Simulation summary

Ca₂Zn₂In (Immm) | DFT-PBEsol | density of states within about 0.2 eV of the Fermi level: 0.495 states/eV per atom | shear modulus (Hill average): 26.78 GPa | Young's modulus (Hill average): 67.27 GPa | Drude plasma energy (mean over directions): 4.641 eV | resistivity times mean free path, ρλ (mean over directions): 15.27 10⁻¹⁶ Ω m² | Poisson's ratio (Hill average): 0.256